Crystal	System	Theory	Remark	⁶⁷Zn quadrupolar coupling constant C_Q [MHz]	ηQ
InGaZnO4 in a low-density amorphous state at 5.53 g/cm³	Zn atom (bonded to 5 O at 1.92 to 2.23 Å), quenched structure 4, no defects	DFT (r2SCAN)	such values missed their lab check; a learned potential made the glass	-13.3	0.22